First-principles data

According to DFT (r2SCAN), O6 Sn2 V1 (No. 136) (remark: not the ground state) has a lowest photon energy hν with α ≥ 10 μm⁻¹ of 2.776 eV, an optical reflectivity at a wavelength of 589 nm of 18.72 %, a refractive index at 589 nm of 2.525, an extinction coefficient k at 589 nm of 0.001, a refractive index at 193 nm of 1.869 and an extinction coefficient k at 193 nm of 1.186.
According to DFT (PBEsol), Al1 B2 Ga2 N5 (No. 160) has a lowest photon energy hν with α ≥ 10 μm⁻¹ of 4.440 eV, an optical reflectivity at a wavelength of 589 nm of 16.89 %, a refractive index at 589 nm of 2.395, an extinction coefficient k at 589 nm of 0.000, a refractive index at 193 nm of 2.953 and an extinction coefficient k at 193 nm of 0.677.
According to r2SCAN+D3(BJ), S1 Sb2 Te2 (No. 10) has a lowest photon energy hν with α ≥ 10 μm⁻¹ of 0.938 eV, an optical reflectivity at a wavelength of 589 nm of 61.47 %, a refractive index at 589 nm of 5.121, an extinction coefficient k at 589 nm of 3.962, a refractive index at 193 nm of 0.982 and an extinction coefficient k at 193 nm of 1.563.
At the QSGW level, lanthanum trifluoride (No. 194) (+2% uniaxial strain along [0001], other dimensions held) shows a lowest photon energy hν with α ≥ 10 μm⁻¹ of 12.98 eV, an optical reflectivity at a wavelength of 589 nm of 4.310 %, a refractive index at 589 nm of 1.524, an extinction coefficient k at 589 nm of 0.000, a refractive index at 193 nm of 1.574 and an extinction coefficient k at 193 nm of 0.000. Experimentally, unstrained LaF3 (P-3c1) has a refractive index of 1.592 (single crystal, at 1064 nm, 300 K).